{"compound": "Mn₂HfTe₄", "space_group": "C2/m", "system": "absolute temperature 600 K", "method": "r2SCAN+rVV10", "size of cubic forces relative to harmonic forces in per cent for classical thermal motion": 29, "percentage of the inverse lifetime of heat-carrying phonons due to four-phonon collisions": 22, "100 × κC/(κP + κC)": 20}
{"compound": "MgTi2O5", "space_group": "C2/c", "system": "holes", "method": "r2SCAN with spin–orbit coupling", "maximum PF/τ at 300 K [×10¹⁰ W/(m K² s)]": 17, "maximum PF/τ at 600 K [×10¹⁰ W/(m K² s)]": 29, "maximum PF/τ at 900 K [×10¹⁰ W/(m K² s)]": 29}
{"compound": "breyite (CaSiO3)", "space_group": "P-1", "system": "holes", "method": "r2SCAN with spin–orbit coupling", "maximum PF/τ at 300 K [×10¹⁰ W/(m K² s)]": 14, "maximum PF/τ at 600 K [×10¹⁰ W/(m K² s)]": 14, "maximum PF/τ at 900 K [×10¹⁰ W/(m K² s)]": 13}
{"compound": "ThSe2", "space_group": "Pnma", "method": "r2SCAN+rVV10 and r2SCAN", "mean longitudinal optical phonon energy [meV]": 22}
{"compound": "NaNbO₂", "space_group": "P6₃/mmc", "system": "conduction electrons", "method": "r2SCAN with spin–orbit coupling", "maximum PF/τ at 300 K [×10¹⁰ W/(m K² s)]": 17, "maximum PF/τ at 600 K [×10¹⁰ W/(m K² s)]": 47, "maximum PF/τ at 900 K [×10¹⁰ W/(m K² s)]": 76}
{"compound": "HgGa₄Sb₄Te", "space_group": "R3m", "system": "absolute temperature 300 K", "method": "r2SCAN+rVV10", "lattice thermal conductivity along the a axis within a single 100 nm grain [W/mK]": 3.3, "intragrain lattice thermal conductivity along b for a grain size of 100 nm [W/mK]": 3.3, "κL along c in a single 100 nm grain [W/mK]": 0.75}
{"compound": "ordered W₀.₅Mo₀.₅Se₂", "space_group": "P6̄m2", "method": "r2SCAN+rVV10", "thermal expansion coefficient along the a axis at 300 K [10⁻⁶/K]": 6.7, "linear thermal expansion coefficient αb at 300 K [10⁻⁶/K]": 6.7, "αc(300 K) [10⁻⁶/K]": 9.6}
{"compound": "Sr₃Al₃N₅", "space_group": "P1̄", "method": "r²SCAN", "mean on-site interatomic force constant (IFC) for Sr [N/m]": 123, "mean on-site interatomic force constant (IFC) for Al [N/m]": 329, "mean on-site interatomic force constant (IFC) for N [N/m]": 226}
{"compound": "CaCuGeO4·H2O", "space_group": "P21/c", "method": "r²SCAN", "mean on-site interatomic force constant (IFC) for Ca [N/m]": 142, "mean on-site interatomic force constant (IFC) for Cu [N/m]": 237, "mean on-site interatomic force constant (IFC) for Ge [N/m]": 569, "mean on-site interatomic force constant (IFC) for O [N/m]": 293, "mean on-site interatomic force constant (IFC) for H [N/m]": 228}
{"compound": "ZnFeO(PO₄)", "space_group": "Cc", "method": "r2SCAN+U", "remark": "without LO-TO splitting", "maximum zone-center phonon frequency (no LO-TO splitting) [cm^-1]": 1068}
{"compound": "δ′-NbN", "space_group": "P63/mmc", "system": "electrons", "method": "HSE06 with spin–orbit coupling", "absolute Seebeck coefficient S(T = 900 K) at doping level N = 1e+18 cm⁻³ [μV K⁻¹]": 20, "absolute Seebeck coefficient S(T = 900 K) at doping level N = 1e+19 cm⁻³ [μV K⁻¹]": 20, "absolute Seebeck coefficient S(T = 900 K) at doping level N = 1e+20 cm⁻³ [μV K⁻¹]": 20, "absolute Seebeck coefficient S(T = 900 K) at doping level N = 1e+21 cm⁻³ [μV K⁻¹]": 16}
{"compound": "CdI2-type SiS2", "space_group": "P-3m1", "method": "r2SCAN and r2SCAN+rVV10", "static k value": 11}